First-principles data

- HgGa7P4As4 (P1), middle impurity pair: r²SCAN+SOC (remark: doubtful: it includes the strain energy of another functional's geometry) interaction energy of the pair (negative for attraction) -0.124 eV
- Pd16Ta2Ti9 (Fmm2), large pair separation: HSE03 (remark: doubtful: it includes the strain energy of another functional's geometry) interaction energy of the pair (negative for attraction) 0.079 eV
- Ge3Bi12Si2Te19 (Cm), closely spaced dopants: rVV10 (remark: doubtful) interaction energy of the pair (negative for attraction) -0.822 eV
- Mg11ScB4N12 (Cm), close pair: r²SCAN+rVV10 (remark: doubtful) interaction energy of the pair (negative for attraction) -0.232 eV
- Zn2Cu9Au3Ba6As10 (P1), middle impurity pair: HSE06 (remark: doubtful: it includes the strain energy of another functional's geometry) interaction energy of the pair (negative for attraction) 0.334 eV
- Cd7NaO8 (P4/mmm), large pair separation: SevenNet-0 (machine-learned potential) interaction energy of the pair (negative for attraction) 0.849 eV
- Y3Ta6ON11 (Cm), far pair: r²SCAN+rVV10+SOC (remark: doubtful: it includes the strain energy of another functional's geometry) interaction energy of the pair (negative for attraction) 1.134 eV
- Pt4Rh5CuRu10 (P3m1), large pair separation: HISS (remark: doubtful: it includes the strain energy of another functional's geometry) interaction energy of the pair (negative for attraction) -0.025 eV